DFT results

According to DD-PBE0 on HSE06 geometries, Cu_Mg in rocksalt magnesium oxide (charge 0, spin 1/2, about D4h symmetry, nucleus: Mg with 6 O at 2.06 to 2.11 Å, 4.22 Å from the atom with the most spin, mean of 4 alike) (remark: the isotropic part lacks core polarization) has an A_iso(²⁵Mg) of -0.38 MHz and an anisotropic ²⁵Mg hyperfine coupling constant b (A∥ = a + 2b) of -0.11 MHz.

At the r²SCAN on HSE06 geometries level, In on Ga's site next to Mg on Ga's site in wurtzite GaN (P63mc) (charge 0, spin 1/2, about C1 symmetry, nucleus: Mg with 4 N at 2.03 to 2.05 Å, part of the defect, 2.05 Å from the atom with the most spin) (remark: may not be the lowest state of this charge; the cell is far too small for this state; sensitive to the k-mesh; the isotropic part lacks core polarization) shows an A_iso(²⁵Mg) of 1.50 MHz and an anisotropic ²⁵Mg hyperfine coupling constant b (A∥ = a + 2b) of -0.17 MHz.